Calculated properties

In-Ga-Zn oxide (amorphous, 2:1:3 metal atomic ratio), O atom (bonded to 2 In and 2 Zn; 3.39 Å from the defect) at an O vacancy holding one H (charge -1; as H on metal; the missing O was bonded to 2 In, 1 Ga and 1 Zn; nearest metals In at 2.0 Å, In at 2.2 Å, Zn at 2.5 Å, Ga at 3.0 Å and Zn at 3.1 Å) by r²SCAN (remark: such values missed their lab check; a learned potential made the glass; metals trap two of the electrons, and in HSE06 such forms are almost never as stable as charge +1) → ¹⁷O quadrupolar coupling constant C_Q -2.28 MHz, asymmetry parameter η of the electric field gradient tensor 0.51
In-Ga-Zn oxide (amorphous, 3:2:1 metal atomic ratio), O atom (bonded to 1 In and 2 Ga; to 2 In and 2 Ga without the defect; 3.04 Å from the defect) at an O vacancy holding one H (charge -1; as H on metal; the missing O was bonded to 1 In, 1 Ga and 1 Zn; nearest metals In at 1.7 Å, Ga at 1.8 Å, Ga at 2.7 Å, Ga at 3.1 Å and In at 3.7 Å) by HSE06 on r2SCAN geometries (remark: such values missed their lab check; a learned potential made the glass; metals trap two of the electrons, and in HSE06 such forms are almost never as stable as charge +1; includes a lasting rearrangement of the glass) → ¹⁷O quadrupolar coupling constant C_Q 5.03 MHz
In-Ga-Zn oxide (amorphous, 1:4:1 metal atomic ratio), O atom (bonded to 2 Ga and 1 Zn; 3.27 Å from the defect) at an O vacancy (charge 0; the missing O was bonded to 1 In, 2 Ga and 1 Zn; nearest metals Ga at 1.5 Å, Zn at 1.7 Å, Ga at 2.3 Å, In at 2.3 Å and Ga at 3.5 Å) by LAK on r2SCAN geometries (remark: such values missed their lab check; a learned potential made the glass) → ¹⁷O quadrupolar coupling constant C_Q 4.89 MHz
In-Ga-Zn oxide (amorphous, 3:1:1 metal atomic ratio), O atom (bonded to 2 In, 1 Ga and 1 Zn; to 2 In and 1 Zn without the defect; 1.64 Å from the defect) at an O vacancy with one H 3.9 Å away (charge -1; as H on metal; the missing O was bonded to 2 In and 1 Zn; the metals nearest to the vacant site are Ga at 1.1 Å, Zn at 1.8 Å, Zn at 2.0 Å, In at 3.3 Å and Zn at 3.4 Å) by r²SCAN (remark: such values missed their lab check; a learned potential made the glass; it may ionize in a larger cell; metals trap two of the electrons, and in HSE06 such forms are almost never as stable as charge +1) → ¹⁷O quadrupolar coupling constant C_Q -2.66 MHz, asymmetry parameter η of the electric field gradient tensor 0.46
In-Ga-Zn oxide (amorphous, 1:3:6 metal atomic ratio), O atom (bonded to 1 In, 1 Ga and 1 Zn; 3.84 Å from the defect) at an O vacancy (charge 0; the missing O was bonded to 1 Ga and 3 Zn; nearest metals Zn at 1.4 Å, Ga at 1.6 Å, Zn at 2.4 Å, Zn at 2.6 Å and Zn at 3.3 Å) by r²SCAN (remark: such values missed their lab check; a learned potential made the glass; includes a lasting rearrangement of the glass) → ¹⁷O quadrupolar coupling constant C_Q 3.67 MHz, asymmetry parameter η of the electric field gradient tensor 0.45
amorphous In-Ga oxide (In:Ga = 2:1), O atom (bonded to 4 In at 2.07 to 2.32 Å), defect-free, quenched sample 4 by r2SCAN with semicore states (remark: such values missed their lab check; a learned potential made the glass) → ¹⁷O quadrupolar coupling constant C_Q -2.53 MHz
amorphous oxide of Ga and Zn in the atomic ratio 5:1, O atom (bonded to 2 Ga and 1 Zn at 1.80 to 1.97 Å), no defects, quench #7 by LAK on r2SCAN geometries (remark: such values missed their lab check; a learned potential made the glass) → ¹⁷O quadrupolar coupling constant C_Q 4.49 MHz
In-Ga-Zn oxide (amorphous, 10:1:1 metal atomic ratio), O atom (bonded to 3 In and 1 Zn; 2.81 Å from the defect) at an O vacancy holding two H (charge +2; as one H on metal and a hydroxyl; the missing O was bonded to 3 In and 1 Ga; nearest metals Ga at 1.8 Å, In at 2.2 Å, In at 2.5 Å, In at 2.8 Å and In at 3.6 Å) by LAK on r2SCAN geometries (remark: such values missed their lab check; a learned potential made the glass; includes a lasting rearrangement of the glass; the sign means little, as η is near 1) → ¹⁷O quadrupolar coupling constant C_Q 0.97 MHz
amorphous In-Ga oxide (In:Ga = 1:1), O atom (bonded to 3 In and 1 Ga; 3.94 Å from the defect) at an O vacancy (charge +2; the missing O was bonded to 3 In and 1 Ga; nearest metals In at 2.0 Å, In at 2.1 Å, Ga at 2.3 Å, In at 2.5 Å and Ga at 3.3 Å) by LAK on r2SCAN geometries (remark: such values missed their lab check; a learned potential made the glass) → ¹⁷O quadrupolar coupling constant C_Q -2.46 MHz
amorphous oxide of In and Zn in the atomic ratio 5:1, O atom (bonded to 3 In and 1 Zn; 3.71 Å from the defect) at interstitial H (charge +1; as a hydroxyl; nearest metals In at 2.6 Å, In at 2.7 Å, In at 2.8 Å, In at 2.9 Å and In at 3.1 Å) by HSE06 on r2SCAN geometries (remark: such values missed their lab check; a learned potential made the glass) → ¹⁷O quadrupolar coupling constant C_Q 3.32 MHz
amorphous oxide of In and Ga in the atomic ratio 3:1, O atom (bonded to 2 In and 1 Ga; 3.95 Å from the defect) at interstitial H (charge -1; as a hydroxyl; nearest metals Ga at 2.3 Å, In at 2.4 Å, Ga at 2.6 Å, In at 2.6 Å and In at 3.4 Å) by r²SCAN (remark: such values missed their lab check; a learned potential made the glass; it may ionize in a larger cell; metals trap two of the electrons, and in HSE06 such forms are almost never as stable as charge +1) → ¹⁷O quadrupolar coupling constant C_Q 4.65 MHz, asymmetry parameter η of the electric field gradient tensor 0.68
amorphous In-Ga oxide (In:Ga = 1:5), O atom (bonded to 3 Ga; 3.22 Å from the defect) at an O vacancy holding one H (charge +1; as H on metal; the missing O was bonded to 3 Ga; nearest metals Ga at 1.9 Å, Ga at 2.1 Å, Ga at 2.4 Å, Ga at 3.4 Å and Ga at 3.6 Å) by r²SCAN (remark: such values missed their lab check; a learned potential made the glass; includes a lasting rearrangement of the glass) → ¹⁷O quadrupolar coupling constant C_Q 3.75 MHz, asymmetry parameter η of the electric field gradient tensor 0.54
amorphous In2O3, O atom (bonded to 3 In; 1.52 Å from the defect) at interstitial H (charge +1; as a hydroxyl; nearest metals In at 2.6 Å, In at 2.7 Å, In at 2.7 Å, In at 2.9 Å and In at 2.9 Å) by LAK on r2SCAN geometries (remark: such values missed their lab check; a learned potential made the glass) → ¹⁷O quadrupolar coupling constant C_Q 2.98 MHz
In-Ga-Zn oxide (amorphous, 2:3:1 metal atomic ratio), O atom (bonded to 3 In and 1 Ga at 1.90 to 2.34 Å), no defects, quench #3 by LAK on r2SCAN geometries (remark: such values missed their lab check; a learned potential made the glass) → ¹⁷O quadrupolar coupling constant C_Q 2.44 MHz
In-Ga-Zn oxide (amorphous, 1:1:2 metal atomic ratio), O atom (bonded to 1 In and 1 Ga; to 2 In and 1 Ga without the defect; 1.67 Å from the defect) at interstitial H (charge -1; as a hydroxyl; nearest metals Ga at 2.3 Å, Zn at 2.4 Å, In at 3.0 Å, Ga at 3.1 Å and In at 3.1 Å) by HSE06 on r2SCAN geometries (remark: such values missed their lab check; a learned potential made the glass; it may ionize in a larger cell; metals trap two of the electrons, and in HSE06 such forms are almost never as stable as charge +1) → ¹⁷O quadrupolar coupling constant C_Q 4.65 MHz
amorphous oxide of Ga and Zn in the atomic ratio 1:2, O atom (bonded to 1 Ga and 3 Zn; 2.60 Å from the defect) at an O vacancy holding one H (charge -1; as H on metal; the missing O was bonded to 4 Zn; nearest metals Zn at 1.8 Å, Zn at 1.8 Å, Zn at 2.0 Å, Zn at 2.2 Å and Ga at 3.1 Å) by r²SCAN (remark: such values missed their lab check; a learned potential made the glass; it may ionize in a larger cell; metals trap two of the electrons, and in HSE06 such forms are almost never as stable as charge +1) → ¹⁷O quadrupolar coupling constant C_Q 2.54 MHz, asymmetry parameter η of the electric field gradient tensor 0.85
amorphous oxide of In and Zn in the atomic ratio 2:1, O atom (bonded to 2 In and 2 Zn; 3.17 Å from the defect) at interstitial H (charge -1; as a hydroxyl; nearest metals Zn at 2.4 Å, Zn at 2.5 Å, In at 2.7 Å, In at 2.8 Å and In at 3.0 Å) by r²SCAN (remark: such values missed their lab check; a learned potential made the glass; metals trap two of the electrons, and in HSE06 such forms are almost never as stable as charge +1; includes a lasting rearrangement of the glass) → ¹⁷O quadrupolar coupling constant C_Q 2.18 MHz, asymmetry parameter η of the electric field gradient tensor 0.29
In-Ga-Zn oxide (amorphous, 5:1:6 metal atomic ratio), O atom (bonded to 1 In and 3 Zn; to 2 In and 2 Zn without the defect; 2.31 Å from the defect) at an O vacancy holding two H (charge +2; as one H on metal and a hydroxyl; the missing O was bonded to 4 Zn; nearest metals Zn at 1.9 Å, Zn at 1.9 Å, Zn at 2.0 Å, Zn at 2.0 Å and Ga at 3.6 Å) by HSE06 on r2SCAN geometries (remark: such values missed their lab check; a learned potential made the glass) → ¹⁷O quadrupolar coupling constant C_Q -2.17 MHz
In-Ga-Zn oxide (amorphous, 1:2:1 metal atomic ratio), O atom (bonded to 1 In, 1 Ga and 1 Zn; 2.70 Å from the defect) at an O vacancy (charge +2; the missing O was bonded to 1 In and 2 Ga; nearest metals In at 2.4 Å, Ga at 2.4 Å, Zn at 2.7 Å, Zn at 2.8 Å and Zn at 3.0 Å) by HSE06 on r2SCAN geometries (remark: such values missed their lab check; a learned potential made the glass) → ¹⁷O quadrupolar coupling constant C_Q 5.18 MHz
amorphous oxide of In and Ga in the atomic ratio 1:2, O atom (bonded to 3 In and 1 Ga; 3.56 Å from the defect) at interstitial H (charge -1; as H on metal; nearest metals Ga at 1.7 Å, In at 2.1 Å, Ga at 2.5 Å, Ga at 3.1 Å and Ga at 3.4 Å) by r²SCAN (remark: such values missed their lab check; a learned potential made the glass; usually not the lowest form at this charge) → ¹⁷O quadrupolar coupling constant C_Q -2.26 MHz, asymmetry parameter η of the electric field gradient tensor 0.65
In-Ga-Zn oxide (amorphous, 1:3:2 metal atomic ratio), O atom (bonded to 1 In and 2 Zn; to 1 In and 3 Zn without the defect; 3.45 Å from the defect) at an O vacancy with one H 3.9 Å away (charge -1; as H on metal; the missing O was bonded to 2 Ga and 1 Zn; the metals nearest to the vacant site are Zn at 1.2 Å, Ga at 1.8 Å, Ga at 2.2 Å, Zn at 3.1 Å and Zn at 3.6 Å) by LAK on r2SCAN geometries (remark: such values missed their lab check; a learned potential made the glass; metals trap two of the electrons, and in HSE06 such forms are almost never as stable as charge +1; includes a lasting rearrangement of the glass) → ¹⁷O quadrupolar coupling constant C_Q -5.37 MHz
amorphous oxide of Ga and Zn in the atomic ratio 1:1, O atom (bonded to 1 Ga and 2 Zn; 3.54 Å from the defect) at an O vacancy holding one H (charge -1; as H on metal; the missing O was bonded to 2 Ga and 1 Zn; nearest metals Ga at 1.7 Å, Ga at 2.0 Å, Zn at 2.2 Å, Ga at 3.6 Å and Ga at 3.6 Å) by r²SCAN (remark: such values missed their lab check; a learned potential made the glass; metals trap two of the electrons) → ¹⁷O quadrupolar coupling constant C_Q 4.72 MHz, asymmetry parameter η of the electric field gradient tensor 0.43
amorphous oxide of Ga and Zn in the atomic ratio 2:1, O atom (bonded to 2 Ga and 1 Zn at 1.82 to 1.98 Å) (the lower in coupling of 2 such), no defects, quench #8 by r2SCAN with semicore states (remark: such values missed their lab check; a learned potential made the glass) → ¹⁷O quadrupolar coupling constant C_Q 5.29 MHz
In-Ga-Zn oxide (amorphous, 4:1:1 metal atomic ratio), O atom (bonded to 3 In and 1 Ga at 1.96 to 2.27 Å), no defects, quench #5 by r2SCAN with semicore states (remark: such values missed their lab check; a learned potential made the glass) → ¹⁷O quadrupolar coupling constant C_Q -2.10 MHz